Calculated properties

- CrCu6F18Ti2 (P-3m1): r2SCAN net magnetic moment 0.15 μB/atom
- S6Sn2V (P-3m1): LDA net magnetic moment 0.11 μB/atom
- CoCsF6Pt (Imma): PBE+U net magnetic moment 0.31 μB/atom
- Al2O6RuSc (R3): PBEsol net magnetic moment 0.10 μB/atom
- InMnO3 (P63/mmc): PBE net magnetic moment 0.79 μB/atom
- EuMg5Si3Sr (P4mm): PBE+U net magnetic moment 0.71 μB/atom
- Fe2PtNi (Cmmm): PBEsol net magnetic moment 1.59 μB/atom
- C15 Fe2Zr, -0.75% [110] uniaxial strain: PBEsol net magnetic moment 0.98 μB/atom; vs lab value: unstrained Fe2Zr (cubic Laves, Fd-3m): saturation moment per atom 1.04 μB (polycrystal, 4.2 K, saturation magnetization)